Calculated properties

With r2SCAN meta-GGA, we obtain for Y4SiSe2S (No. 10) an electron occupation of the 4d subshell per yttrium atom of 2.1, an electron occupation of the 3p subshell per silicon atom of 3.2, an occupied Si 3p band center relative to the Fermi level of -2.12 eV, an electron occupation of the 4p subshell per selenium atom of 4.7, an occupied Se 4p band center relative to the Fermi level of -4.74 eV and an electron occupation of the 3p subshell per sulfur atom of 4.7.

Calculations on BiMoO4 (Cmcm) with r2SCAN+U yield a plasma frequency of 2.57 eV, an RMS Fermi velocity of 6.34 ×10⁵ m/s, a product of resistivity and mean free path of 48.1 ×10⁻¹⁶ Ω m², a minimum plasma frequency of 0.39 eV, a maximum Drude plasma frequency of 3.45 eV and a resistivity scaling figure of merit ρλ for the best axis of 28.0 ×10⁻¹⁶ Ω m².